First-principles data

According to SevenNet-l3i5 (machine-learned potential), orthorhombic Al$_2$TaTi (No. 47) (3 GPa) has a mean atomic volume of 16.2 Å³ per atom.